Simulation summary

HfWO5 in Pm, no. 6 by DFT-PBE -> shortest center-to-vertex distance in the O coordination polyhedron 1.802 Å, distance from oxygen to the furthest atom in its first coordination sphere 2.175 Å
LiPdSn2 in Fm-3m, no. 225 by WC -> average volume per atom 19.0 Å³/atom